DFT results

PBE+D3(BJ) gives an ultrathin sheet of monoclinic HfZrO4 [C2/m] (1L) an ionisation energy of 7.8 eV.
WC predicts that the (001) surface of rock-salt ScN [Fm-3m] (4.5 Å film) has an ionisation energy of 3.3 eV.
optB88-vdW predicts that a sheet of Pt5S2Se8 [C2/m] (2 layers) has an ionisation energy of 5.2 eV.
WC gives the (100) surface of Y2Si3N4O3 [P-421m] (3.8 Å film) an ionisation energy of 4.9 eV.
MS2 gives the tetragonal NaAlGe(100) surface [P4/nmm] (8.4 Å thick film) an ionisation energy of 3.2 eV.
PBE gives a neutral missing Te atom (site 2 of 6) in a sheet of ScBiSb2Te6 (20 atoms per supercell) (remark: doubtful) an ionisation energy of 4.9 eV.
r2SCAN gives the (11-20) surface of ZnGeAs2 [R3m] (4.0 Å film) an ionisation energy of 5.6 eV.
HSEsol gives the trigonal ZnSiN2(11-20) surface [P3m1] (6.1 Å thick film) an ionisation energy of 6.2 eV.